With PBEsol, we obtain for IrCoGe₂ (Fm3̄m) a lowest optical phonon at the zone centre (negative if imaginary) of 148.9 cm⁻¹.
With PBEsol, we obtain for Sc₅SnBi₄ (I4/m) a lowest optical phonon at the zone centre (negative if imaginary) of 46.79 cm⁻¹.